Calculated properties

With PBEsol + non-self-consistent spin-orbit coupling on rescaled r2SCAN geometries, we obtain for a freestanding 0.57-nm-thick (001)-oriented thin film of tetragonal tantalum phosphide (space group I4₁md) (4 atomic layers thick, inequivalent surfaces, Ta-terminated top covered by an ordered nitrogen overlayer at 9 atoms nm⁻², T = 300 K, current ∥ the less conductive in-plane ⟨100⟩ axis) (remark: not checked against measurements) a conductance per unit width in the ballistic limit of 5.19 G₀/nm, a ballistic Landauer conductance per cross-sectional area G/A of 0.710 ×10¹⁵ S/m², a ballistic conductance per area normalized to the bulk value of 19.9 and a bulk-normalized conductivity (CRTA, same τ as bulk) of 14.9.

With r2SCAN+rVV10, we obtain for the band of the O-H stretch of weakly hydrogen-bonded OH bonded to Si (3 modes per cell) at the reacting site after the step O-H* + HfCl4 → O-HfCl3* + HCl on OH-terminated 4H-SiC(0001) (one OH per surface Si atom) (1.0 nm² surface cell) (remark: an idealized termination; the product may have lower forms) a lower end of the band's harmonic frequency range of 3674 1/cm, a highest harmonic normal-mode frequency within the band of 3719 1/cm, a harmonic vibrational frequency for an electric field normal to the surface of 3694 1/cm and a harmonic wavenumber ν̃ probed by an in-plane electric field of 3689 1/cm.

Calculations on an O atom (neighbours Ga at 1.87 Å (which has 4 O), In at 2.00 Å (4 O), In at 2.25 Å (5 O); 2.16 Å from the defect) at an O vacancy (charge +2; the missing O was bonded to 3 In and 1 Ga; nearest metals In at 2.3 Å, Ga at 2.4 Å, In at 2.6 Å, In at 2.8 Å and In at 3.8 Å) in non-crystalline In-Ga oxide of metal composition In:Ga = 1:1 with HSE06 ΔSCF on r2SCAN geometries (remark: not checked against measurements; a learned potential made the glass; without the cell's charged background, about 0.2 eV higher per unit of positive charge) yield an EB(O 1s) − ⟨EB(O 1s, defect-free film)⟩ of 0.62 eV.

With r2SCAN on r2SCAN+rVV10 geometries, we obtain for an O atom (bonded to C and Ti, and to Al of the surface; O-C 1.45 Å, O-Ti 1.95 Å, O-surface Al 1.84 Å) of intact adsorbed Ti(OiPr)4 on amorphous Al2O3 with 7.2 OH per nm² (coverage 0.45 per nm²) (remark: one small patch, and a learned potential made the glass; the surface is metastable, as it has a lower form; a bond of the surface opens) a ground-state QTAIM charge of O of -1.29 e, an O Bader charge (core-hole state, incl. hole charge) of -0.77 e and a Bader electrons gained by the adsorbate upon core-hole creation (overestimates the charge transfer) of 0.14.

With G0W0@ωB97X-D3(BJ)//ωB97X-D3(BJ), we obtain for gaseous SeO(OH) (name: hydroxooxoselenium) (remark: not checked against measurements) a binding energy of the occupied level numbered 1 from the HOMO, degenerate sets counted once of 9.2 eV, a binding energy of the occupied level numbered 2 from the HOMO, degenerate sets counted once of 11.4 eV, a binding energy of the occupied level numbered 3 from the HOMO, degenerate sets counted once of 11.7 eV, a binding energy of the occupied level numbered 4 from the HOMO, degenerate sets counted once of 11.8 eV, a binding energy of the occupied level numbered 5 from the HOMO, degenerate sets counted once of 12.9 eV and a binding energy of the occupied level numbered 6 from the HOMO, degenerate sets counted once of 13.5 eV.

Calculations on the aqueous cleavage of the Ti-O bond of Ti(OH)F2-OTi(OH)3 (a cluster model of TiO2) by HF with H3O⁺ (3 further explicit waters, etchant at 1 mol/L, its parts already together, a path on which the metal first binds the new group) with PBE0-D3(BJ)/SMD//B3LYP-D4 (remark: this method missed its lab check; includes the metal's uptake of water; the metal may hold too few waters; forms with a further bridge, which can be much lower, were left out) yield a ΔG of the product complex vs. separated reactants (25 °C) of -32.2 kJ/mol.

With r²SCAN, we obtain for an O atom (bonded to 1 In, 1 Ga and 1 Zn; 3.17 Å from the defect) at interstitial H (charge +1; as a hydroxyl; nearest metals Ga at 2.6 Å, In at 2.7 Å, In at 2.7 Å, Ga at 3.0 Å and Zn at 3.4 Å) in amorphous InGaZnO₄ (remark: not checked against measurements; a learned potential made the glass; includes a lasting rearrangement of the glass; without the cell's charged background, about 0.2 eV higher per unit of positive charge; with the core hole its sign may differ) an initial-state O 1s binding energy relative to the average for oxygen in the defect-free film of -0.07 eV and an O 1s binding energy shift without final-state effects, relative to the same atom in the absence of the defect of -0.09 eV.

Calculations on one Cl atom on free-standing monolayer 1H-MoS2 with one S vacancy in the upper face (where it lands from below) with r2SCAN+rVV10 yield a magnitude of the strongest oppositely oriented atomic moment, PAW-sphere integration of 0.15 Bohr magnetons and a maximum atomic magnetic moment, absolute value integrated over the PAW sphere of 0.53 Bohr magnetons.

Calculations on Sc on Hf's site in HfSiO4 (space group I41/amd) (charge 0, spin 1/2, about C1 symmetry, nucleus: O with 1 Si at 1.65 Å and 2 Hf at 2.18 to 2.27 Å, 2.45 Å from the atom with the most spin) with HSE (remark: a lower, rearranged state exists) yield an integrated p spin density inside the atomic PAW sphere of 0.174 electrons.

With GGA-PBEsol, we obtain for a lone Ti adatom at a square-microfaceted A step on Au(111) (remark: the same calculation in r2SCAN+rVV10 missed its lab check on metal adatoms; the adatom is metastable, as it's lower once it enters or rearranges the surface) an E_ads at the step foot (vs. free atom, negative = bound) of -5.465 eV.

With HSE, we obtain for the •Ga≡As3 defect near the Al₂O₃/In₀.₅Ga₀.₅As(110) interface (0.8 Å into the In0.5Ga0.5As from interface 2, the lower (110) face of In0.5Ga0.5As against Al2O3, total charge 0, reaction: Ga-H → H in one of that atom's back bonds) (remark: one path at one site in one model; the bonds that change differ from those named; not checked against measurements) an Ea,fwd of 1.54 eV, an energy of the transition state relative to the final state of 0.49 eV and a reaction energy of 1.04 eV.

Calculations on missing oxygen atom in amorphous In-Sn-Zn oxide with In, Sn and Zn in the atomic ratio 3:1:2 (mean over 3 sites with 2 In + 1 Sn + 1 Zn around the O site, Fermi level at the conduction band minimum, against ½O2) with HSE (remark: a learned potential made the glass; not checked against measurements) yield a defect formation energy E^f[X^q] for q = +2 of 2.19 eV.